First-principles data

DFT (r2SCAN) gives TiNb₃Co₄Ge₄ (space group P4̄3m, no. 215) a bulk modulus of 185 GPa.

DFT (r2SCAN) predicts that VWGaB₂ (space group Pmmn, no. 59) has a density of 10.23 g/cm³, an energy above competing phases of 107 meV/atom, a cohesive energy of 6.02 eV/atom and a states at Fermi level of 0.29 per eV per atom.

DD-r2SCANH with spin-orbit coupling gives Pb₂HfO₆ (space group P2₁/c, no. 14) an excess of the least direct gap over the band gap by DD-r2SCANH of 0.03 eV.

DFT (r2SCAN) predicts that K15MgSc2In13SnO32 (space group Cm) has a volume of 14.4 Å³ per atom.

DFT (r2SCAN) predicts that NiAs-type PtBi (space group P6₃/mmc, no. 194) has a bulk modulus of 119 GPa.

r2SCAN+rVV10 gives NaCl-type YSb a density of 5.92 g/cm³, an energy above competing phases of -293 meV/atom, a cohesive energy of 4.97 eV/atom and a states at Fermi level of 0.11 per eV per atom. In the lab, YSb (Fm-3m) shows a density of 5.97 g/cm³ (cubic) and a cohesive energy of 911 kJ/mol (heats of formation).

DFT (r2SCAN) gives LaYB₂O₆ (space group P1̄, no. 2) a density of 4.89 g/cm³, an energy above competing phases of 29 meV/atom and a cohesive energy of 7.05 eV/atom.

DFT (r2SCAN) gives Tl₃Hg₂Nb₃O₁₄ (space group R3̄m, no. 166) a net moment of 0.00 μB per atom.

DFT (r2SCAN) predicts that the (201) surface of NaTl3Ag2Mg2Hg2S10 (space group C222) has a surface energy of 0.36 J/m².

DFT (r2SCAN) gives Gd₂₅Rh₅₃ (space group P6̄m2, no. 187) a density of 11.31 g/cm³, an energy above competing phases of 5 meV/atom, a cohesive energy of 5.69 eV/atom and a states at Fermi level of 0.55 per eV per atom.

DFT (r2SCAN) predicts that Li4MoO5 (space group P-1) has an energy of formation of -2.30 eV per atom.

r2SCAN, against HSE06's band edges predicts that an interstitial hydrogen atom (Hᵢ) in Al₂₈SiC₂₀ (space group R3̄, no. 148) has a defect's donor level, below the conduction-band bottom of 0.77 eV, a defect's acceptor level, above the valence-band top of 1.26 eV, a defect's deepest level, from the nearer band edge of 0.77 eV and a formation energy of interstitial H⁺ at the valence-band top, from H2 gas of 0.22 eV.

r2SCAN+rVV10 predicts that LaY₂O₃(OH)Se (space group R3̄m, no. 166) has a density of 5.44 g/cm³, an energy above competing phases of 49 meV/atom and a cohesive energy of 6.41 eV/atom.

hybrid DFT (HSE06) gives LuCuMg₃S₅ (space group Cmcm, no. 63) a calculated least direct gap of 2.99 eV.

DFT (r2SCAN) predicts that the (210) facet of ordered Ge₀.₈₇₅Si₀.₁₂₅ (space group P4̄3m, no. 215) has a surface energy of 1.21 J/m².

DFT (r2SCAN) predicts that MgMnGa2 (space group P4/mmm) (remark: the magnetic order is undecided) has a net moment of 0.00 μB per atom.